At the ωB97M-V/SMD//B3LYP-D4 level, the intermediate (IM) on the aqueous-phase pathway for W–O bond breaking by HCl in the WO2(OH)-OWO2OH cluster model of WO3 (3 further explicit waters, etchant at 1 mol/L, its parts already together, a path on which the metal first binds the new group; at this point: with the bond whole and a new group other than water on the metal) shows a Wiberg bond order (WBO) of the tungsten–oxygen bond to the leaving group of 0.82, an IAO charge on the central W atom of 1.94 e, an IAO charge q(O) of the leaving atom of -0.81 e and a bond order (Wiberg) of the new W–Cl linkage of 0.61.

According to ωB97M-V/SMD//B3LYP-D4, the first intermediate in the cleavage of the W–O bond of the WO3 cluster model WO2(OH)-OWO2OH by HF2⁻ in water (2 further explicit waters, etchant at 1 mol/L, a path on which the metal first binds the new group; at this point: with the bond whole and a new group other than water on the metal) has a Wiberg bond order (WBO) of the tungsten–oxygen bond to the leaving group of 0.71, an IAO charge on the central W atom of 2.10 e, an IAO charge q(O) of the leaving atom of -0.83 e and a bond order (Wiberg) of the new W–F linkage of 0.59.